Q: What does ωB97M-V with measured sublimation enthalpies give for the reaction Ru(dmbd)(CO)3(g) + 3 H2(g) → Ru(s) + 2 C2H4(g) + 3 CO(g) + 2 CH4(g) (dmbd: 2,3-dimethylbutadiene) (remark: this method missed its lab check)?
A: The 298 K reaction enthalpy is 0.33 eV.